DFT results

DFT-r2SCAN predicts that Sb substituting for Si at the coincidence interface of tetragonal MoSi2(110) with β-Si3N4(0001) (most stable site, one solute atom per 0.53 nm², matched at 3:1 surface cells, rotated by 29.9°, Si3N4 strained by 3.1% and 2.8%) (remark: an idealized interface, with no sites tried inside the Si3N4) has a nearest Mo neighbour distance from the Sb solute of 2.63 Å, a nearest Si neighbour distance from the Sb solute of 2.73 Å, a nearest N neighbour distance from the Sb solute of 3.09 Å, a Bader charge of solute Sb of 0.00 e and a volume of the Voronoi polyhedron around the Sb solute of 17.5 Å³.